First-principles data

When InSn (P4/mmm) (3 + 3 superlattice) is calculated with PBE, the product of resistivity and electron mean free path along the c direction is 10.16 10⁻¹⁶ Ω m².